Simulation summary

| compound | functional | minimum bond length from adsorbed-species carbon to surface ruthenium [Å] | longest carbon-carbon bond length in the adsorbate [Å] | max. C-H bond length (adsorbate) [Å] |
|---|---|---|---|---|
| CCHCHCHCC* on Ru(101̄5) | rev-vdW-DF2 | 2.02 | 1.45 | 1.10 |